DFT results

Calculations on La3GaO (Pm-3m) with r²SCAN yield a formation energy per atom of -1.52 eV per atom. Calculations on AgInGeSe$_4$ (I-4) with r²SCAN yield an average volume per atom of 26.9 Å^3/atom. With HSE, we obtain for Ge$_2$ON$_2$ (Pbcn) a calculated E$_g$ of 4.41 eV. Calculations on Mg4ZnO5 (I4/mmm) with a calculation of effective masses (r2SCAN on HSE06's structure, without spin-orbit coupling) yield a ⟨m$_h$*⟩ (r²SCAN) of 0.87 m0, a conduction-band density of states effective mass of 0.39 m0, an effective electron mass m$_n$* in the direction of lowest mass of 0.36 m0, a heaviest principal electron mass of 0.48 m0, a CB to CB+1 separation ΔE at the CBM k-point of 2.77 eV and a hole density-of-states effective mass of 2.96 m0. With GGA-PBE, we obtain for Ta2CoSi2 (P4/mbm) a formation energy per atom of -0.48 eV per atom. Calculations on Rb$_3$Zn$_2$As$_3$ (Amm2) with r²SCAN yield a theoretical density of 4.07 g/cm3, an E$_{hull}$ (compound itself excluded from the hull) of 208 meV/atom and a N(E$_F$) of 0.11 per eV per atom. Calculations on Mg7CdTa4O18 (P3) with HSE yield a calculated E$_g$^dir of 5.47 eV. With isotropic Eliashberg theory in r2SCAN, we obtain for LaRh$_3$B$_2$ (P6/mmm) a T$_c$ obtained from the isotropic Eliashberg equations with the r²SCAN functional of 6.5 K. In the lab, LaRh3B2 (P6/mmm) shows a superconducting temperature of 2.82 K (CaCu5 type).